Simulation summary

| crystal | space group | method | mean interband ε2 from 800 to 2500 nm |
|---|---|---|---|
| AlZn3Zr2 | Pmm2 | r2SCAN meta-GGA | 25 |
| C5Hf4Ta | R-3m | r2SCAN meta-GGA | 14 |
| LiSrPdAs2 | I-4m2 | r2SCAN meta-GGA | 9.3 |
| Ni3Sn-type Pt3U | - | r2SCAN meta-GGA | 27 |